PbTl (11-20) surface [R-3m], 6.9 Å film by LDA => surface energy σ 0.48 J/m2